With r²SCAN, we obtain for a vacancy of Al next to a vacancy of O in rhombohedral LaAlO3 (R-3c) a (−/2−) double acceptor level above the valence band of 3.45 eV and a (2−/3−) triple acceptor level above the valence band of 3.93 eV.
Calculations on Ca vacancy in Na2Ca3B5O8(SO4)2(OH)2Cl (C2/c) (site 4e at 0 0.39 0.25) with HSE yield a (+/−) transition level above the valence band of 1.04 eV, a (+/−) transition level below the conduction band of 6.47 eV, a (−/2−) double acceptor level above the valence band of 1.52 eV and a (−/2−) double acceptor level below the conduction band of 5.99 eV.